Within PBE+D3(BJ), a sheet of CdTeMoO6 (P-421m) (2 layers) is found to have a cleavage energy Ecl of 0.53 J/m^2.